We ran HSE06 ΔSCF on r2SCAN+rVV10 geometries on an O atom (in H5HfO3Si; bonded to H and Hf; accepting an H bond from O; one of 2 alike) of the adsorbed product of the step Hf-O-H* + SiH3(NiPr2) → Hf-O-SiH3* + HNiPr2 (earlier: HfCl4 binds at O-H and loses Cl as HCl, then H2O replaces the grafted group's Cl with OH, releasing HCl (three times)) on α-cristobalite SiO2(101) with 4.9 single silanols per nm² (coverage 0.61 per nm²) (remark: its lab check passed, but had no case like this; the product may have lower forms) and found that its core-level O 1s binding energy (from the vacuum level of the adsorbate-free surface, calibrated to one measured line) is 537.67 eV and its core-level O 1s binding-energy shift (relative to the substrate's own line) is -0.28 eV.